Calculated properties

Within r²SCAN+rVV10, a sheet of TaNbCSe2 (remark: doubtful) is found to have a work function of 5.19 eV.